DFT results

* Mg4MnSe4Te in I-4: PBEsol0 calculated band gap 3.58 eV
* calcium oxide CaO in P63/mmc, #194: DFT-r2SCAN mean electron mass 0.83 m_e; vs measured: CaO (phase not stated): electron mass = 0.5 m_e (700 K, Hall mobility)
* niobium cobalt germanide NbCo4Ge6 in I-42m, #121: PET-OMat-S (machine-learned potential) lowest optical phonon at the zone centre (negative if imaginary) 41.25 cm⁻¹
* La2TiZnTa2O2 in P-4m2: DFT-PBEsol volume 20.4 Å³/atom
* SrRh2O6 in P-31m: DFT-r2SCAN volume 13.9 Å³/atom
* Sn4ZnSeTe4 in R3m, #160: DFT (LDA) (remark: doubtful: it includes the strain energy of another functional's geometry) energy of formation -0.28 eV/atom
* lead bismuth oxide PbBi2O6 in P-31m, #162, at a pressure of 7.5 GPa: HSE06@PBE calculated smallest direct gap 1.499 eV
* Ca-Pt-Ga compound CaPtGa6 in P4/mmm, #123: DFT-PBEsol energy of formation -0.48 eV/atom
* Rh-Pt compound Rh4Pt3 in Imm2, #44: BEEF-vdW density of states within about 0.2 eV of the Fermi level 1.655 states/eV per atom
* V-Ru-Pd compound VRuPd2 in P4/mmm, #123: HSEsol calculated band gap 0.00 eV
* CaNiBr6 in R-3: r²SCAN+rVV10 (remark: doubtful) hole mass (harmonic mean over directions) 2.214 m_e
* GeSb2Te4 in R-3m, #166: DFT-PBEsol volume 28.9 Å³/atom
* TaZr2Ru4Ge2Si2 in Immm, #71: HISS density of states within about 0.4 eV of the Fermi level 0.287 states/eV per atom
* Rb2CdGeSe4 in I-4, on the lattice of K2CdGeSe4: DFT-PBEsol mean electron mass 0.27 m_e
* Sc2IrCoGa4 in Amm2, +2% biaxial strain in the (001) plane: DFT-r2SCAN lattice constant a 6.721 Å, lattice constant b 4.169 Å, lattice constant c 9.389 Å, density 7.827 g/cm³, mean distance to the nearest neighbour 2.524 Å, shortest distance from Ir to its first shell of neighbours 2.545 Å
* GaAlPAs in P3m1, #156, biaxially strained by -1.5% in the (0001) plane: DFT-PBEsol volume 21.0 Å³/atom